Computed values

Crystal, Space group, System, Method, Remark, Result
ScAgCuAl, #216, "neutral point defect Va_Al, relative to the pure elements, supercell of 32 atoms", vdW-DF-cx, doubtful: it includes the strain energy of another functional's geometry, formation enthalpy 2.85 eV
cubic CdSe, #216, "point defect Bi_Cd, site fraction 1/16", DFT (r2SCAN), -, substitutional energy 2.49 eV